Computed values

NaLiPtF6 (P-31c) by r2SCAN => shortest Pt–F bond length 1.95 angstrom, shortest Li–F bond length 2.14 angstrom, shortest Na–F bond length 2.23 angstrom
CsNdS4 (P4/nbm) by r²SCAN+rVV10 => in-plane (ab) electron effective mass 0.43 mₑ, electron effective mass along [001] 2.5 mₑ
titanite-type NaTiO(PO4) by r2SCAN => formation energy from the elements -2.81 eV/atom
Cs3Ce3SnSe8 (R-3m) by r²SCAN+rVV10 => per-atom electron population of the occupied Cs(5p) states 6.0, mean energy of the filled cesium 5p states measured from the Fermi level -9.04 eV, per-atom electron population of the occupied Ce(5d) states 1.8, per-atom electron population of the occupied Ce(4f) states 1.1, mean energy of the filled cerium 4f states measured from the Fermi level -0.47 eV, per-atom electron population of the occupied Sn(5s) states 1.5
La8Ir3Te4S (R-3m) by r²SCAN+rVV10 => absorption cross section per particle volume (C_abs/V) for a small sphere immersed in water, 400 to 700 nm 8.1 μm²/μm³, absorption cross section per particle volume (C_abs/V) for a small sphere immersed in water, 700 to 1350 nm 8.3 μm²/μm³
δ-ZrH2 (Fm-3m) by r2SCAN => per-atom electron population of the occupied Zr(4d) states 3.1, mean energy of the filled zirconium 4d states measured from the Fermi level -3.34 eV, per-atom electron population of the occupied H(1s) states 1.1, mean energy of the filled hydrogen 1s states measured from the Fermi level -6.39 eV
RuRhPt6 (P4/mmm) by r2SCAN => net magnetization 0.00 Bohr magnetons per atom
Ag4Zn2Al3 (C2/m) by r2SCAN => spectral extent of optical hyperbolicity 0.00 eV, mean imaginary part of the interband dielectric function from 800 to 2500 nm 50
Sr5IrAu (C2/c) by r2SCAN => density of states at the Fermi energy 0.53 per eV per atom
Ti3CoIr2GaAl2 (Amm2) by r2SCAN => max. atomic-sphere spin moment m_s 0.73 Bohr magnetons
Ag3Au4Al2 (C2/m) by r2SCAN => shortest Au–Al bond length 2.59 angstrom, shortest Ag–Al bond length 2.79 angstrom, shortest Ag–Au bond length 2.85 angstrom
Ba2SnS4 (P21/m) by r²SCAN+rVV10 shifted to the HSE06 gap => refractive index for 589 nm light polarised parallel to the b-axis 2.28, n(589 nm) for E ⊥ bc 2.30, refractive index for 589 nm light polarised parallel to the c-axis 2.34